DFT results

Compound & Symmetry & Case & Method & Remark & Result \\
\hline
rock-salt GeC & Fm-3m & - & DFT (r2SCAN) & - & near-Fermi-level density of states (DOS, window half-width ≈ 0.2 eV) 0.394 states/eV per atom; average electron speed at the Fermi level 7.134 10⁵ m/s \\
FePdSi$_4$ & #166 & (11-20) slab, 5.6 Å thick film & DFT (LDA) & - & near-Fermi-level density of states (DOS, window half-width ≈ 0.2 eV) 0.435 states/eV per atom \\
hexagonal close-packed Zr & - & (11-20) slab, 8.1 Å thick film & DFT (r2SCAN) & - & near-Fermi-level density of states (DOS, window half-width ≈ 0.2 eV) 0.835 states/eV per atom \\
Pb$_2$CGe & #186 & - & DFT (PBEsol) & - & near-Fermi-level density of states (DOS, window half-width ≈ 0.2 eV) 0.390 states/eV per atom \\
ordered W$_{0.5}$Mo$_{0.5}$Si$_2$ & #12 & (100) slab, 7.9 Å thick film & DFT (PBEsol) & - & near-Fermi-level density of states (DOS, window half-width ≈ 0.2 eV) 0.571 states/eV per atom \\
MnPd$_2$Li & #225 & (110) slab, 6.4 Å thick film & DFT (r2SCAN) & doubtful & near-Fermi-level density of states (DOS, window half-width ≈ 0.2 eV) 0.340 states/eV per atom \\
L11 NiCu & R-3m & (11-20) surface, 7.4 Å film & RPBE & - & near-Fermi-level density of states (DOS, window half-width ≈ 0.2 eV) 0.982 states/eV per atom \\
TiWO$_4$ & #119 & (100) slab, 3.9 Å thick film & DFT (r2SCAN) & - & near-Fermi-level density of states (DOS, window half-width ≈ 0.2 eV) 0.364 states/eV per atom \\
ordered Zr$_{0.5}$Ti$_{0.5}$Si$_2$ & #38 & - & DFT (LDA) & - & near-Fermi-level density of states (DOS, window half-width ≈ 0.2 eV) 0.238 states/eV per atom \\
AgAl & P-3m1 & (10-10) surface, 10.3 Å film & DFT (PBE) & doubtful & near-Fermi-level density of states (DOS, window half-width ≈ 0.2 eV) 0.394 states/eV per atom \\
AuSe & #12 & (010) slab, 3.7 Å thick film & DFT (r2SCAN) & - & near-Fermi-level density of states (DOS, window half-width ≈ 0.2 eV) 0.180 states/eV per atom \\
Y$_2$CO & #166 & (10-10) slab, 4.0 Å thick film & DFT (PBEsol) & - & near-Fermi-level density of states (DOS, window half-width ≈ 0.2 eV) 0.470 states/eV per atom \\